Simulation summary

Task: estimate the rev-vdW-DF2 result for solid Ru(C5Me5)(S2CNMe2)(CO) (P-1 phase, molecular solid, 4 formula units in each primitive cell).
Answer: ⟨Ru–C⟩ 2.171 Å, ⟨Ru–S⟩ 2.409 Å, minimum intermolecular C–H distance 2.65 Å, minimum intermolecular O–H distance 2.41 Å, minimum intermolecular S–H distance 2.81 Å and minimum intermolecular Ru–C distance 4.27 Å

Q: What does rev-vdW-DF2 give for bulk solid Ru(GeCl3)2(CO)4 (P21 molecular crystal, primitive cell of 4 formula units)?
A: The ⟨Ru–C⟩ is 1.963 Å, the ⟨Ru–Ge⟩ is 2.539 Å, the shortest Cl···Cl contact between neighboring molecules is 3.39 Å, the minimum intermolecular Cl–C distance is 3.39 Å, the shortest O···O contact between neighboring molecules is 2.92 Å and the minimum intermolecular Ru–Cl distance is 4.13 Å.

Task: estimate the rev-vdW-DF2 result for solid Ru(C18H30)(cod) (C18H30 has SMILES CCc1c(CC)c(CC)c(CC)c(CC)c1CC) (P-1 phase, molecular solid, 2 formula units in each primitive cell).
Answer: ⟨Ru–C⟩ 2.218 Å, shortest H···H contact between neighboring molecules 2.07 Å, minimum intermolecular C–H distance 2.75 Å and shortest C···C contact between neighboring molecules 3.54 Å

Task: estimate the rev-vdW-DF2 result for solid Ru(C14H15)(C5Me5) (C14H15 has SMILES Cc1c2c(c(C)[c-]3cccc13)CCC2) (molecular crystal, space group P-1, 2 formula units per primitive cell).
Answer: ⟨Ru–C⟩ 2.190 Å, minimum intermolecular C–H distance 2.59 Å, shortest C···C contact between neighboring molecules 3.17 Å and shortest H···H contact between neighboring molecules 2.12 Å

Task: estimate the rev-vdW-DF2 result for solid Ru(C12H27P)2(C3H5O3)2(CO)2 (C12H27P has SMILES CCCCP(CCCC)CCCC, C3H5O3 has SMILES COCC(=O)[O-]) (C2/c phase, molecular solid, 2 formula units in each primitive cell).
Answer: ⟨Ru–C⟩ 1.865 Å, ⟨Ru–O⟩ 2.104 Å, ⟨Ru–P⟩ 2.403 Å, shortest H···H contact between neighboring molecules 2.14 Å, minimum intermolecular O–H distance 2.49 Å and minimum intermolecular C–H distance 2.80 Å